We ran r2SCAN meta-GGA on Si-site P at the Σ11 symmetric tilt grain boundary with (113) boundary plane and [1-10] tilt axis in fluorite CoSi2 (Γ = 1/0.94 atoms/nm²) (remark: not checked against measurements; the host has moments that may be an artifact; the fracture surfaces are metastable) and found that its Rice-Wang change in the work of separation per solute atom (negative if embrittling) (solute at its most stable site on either fracture surface) is -0.66 eV, its change in the work of separation per area (solute at its most stable site on either fracture surface) is -0.11 J/m² and its free-surface segregation energy from a substitutional site in bulk CoSi2 (negative if bound) (solute at its most stable site on either fracture surface) is -0.91 eV.
When the gas-phase reaction MoCl4(NCMe)2 + SiH4 → MoHCl3(NCMe)2 + SiH3Cl (NCMe: acetonitrile) is calculated with PBE0-D3(BJ) (remark: not checked against measurements), the reaction enthalpy at 298 K is 26.5 kJ/mol and the reaction entropy at 298 K and 1 bar is 20 J/(mol K).
We ran r2SCAN meta-GGA on an O atom (bonded to 1 Ga and 2 Zn; 3.60 Å from the defect) at an O vacancy holding one H (charge +1; as H on metal; the missing O was bonded to 3 In and 1 Zn; nearest metals In at 2.1 Å, In at 2.1 Å, In at 2.5 Å, Zn at 2.7 Å and Ga at 3.1 Å) in amorphous phase of InGaZnO4 (3 K/ps quench) (remark: such values missed their lab check; a learned potential made the glass) and found that its quadrupole coupling C_Q of ¹⁷O is 5.07 MHz and its field-gradient asymmetry η is 0.48.
We ran transition-state theory with Eckart tunneling on PBE0-D3(BJ)//ωB97X-D3(BJ) on the gas-phase reaction Si(CH3)3(NHSi(CH3)3) + SiH(OSiH3)3 → SiH(CH3)3 + Si(CH3)3(NHSi(OSiH3)3) (second reactant: a molecular model of a hydride; surface modeled: silica) (remark: not checked against measurements) and found that its log10 of the rate constant in cm³ molecule⁻¹ s⁻¹ (100 °C, high-pressure limit) is -34.7, its log10 of the rate constant in cm³ molecule⁻¹ s⁻¹ (200 °C, high-pressure limit) is -31.2, its log10 of the rate constant in cm³ molecule⁻¹ s⁻¹ (300 °C, high-pressure limit) is -28.8 and its log10 of the rate constant in cm³ molecule⁻¹ s⁻¹ (400 °C, high-pressure limit) is -27.1.
When Zn on In's site in InAl7N8 (Cm) (an ordered alloy) is calculated with DD-RSH-CAM (remark: a charge may not be stable; a lower state may be missing; this method missed its lab check on levels), the emission width at 300 K (electron capture at charge 0) is 0.60 eV.
We ran r²SCAN+rVV10 on an N atom (in C2H6NSi; bonded to 2 C and Si) of reacted SiH3(NMe2) (split into C2H6NSi (on Rh) and 3 × H (on Rh)) on adsorbate-free Rh (111) facet (coverage 1.01 × 10¹⁴ cm⁻²) (remark: other products may be lower) and found that its bond length N-C is 1.45 Å, its bond length N-Si is 1.69 Å and its height above the adsorbate-free surface's top heavy atom is 3.4 Å.
We ran r2SCAN meta-GGA on wurtzite AlN with Gd on 33.3% of the cation sites ((0001) film at +1% biaxial strain, one quasi-random Al32Gd16N48 cell) (remark: the same calculation in r2SCAN+rVV10 missed its lab check) and found that its optical permittivity perpendicular to c is 5.40 and its optical permittivity along c is 5.45.
When a pair made of a native C interstitial and B substituting for Si in 4H-carborundum (4H polytype, charge +1, Cs symmetry, local vibrational mode: the highest of 5, shared by the defect's B and C) is calculated with RPBE at r²SCAN's lattice, the harmonic wavenumber is 1361 cm-1.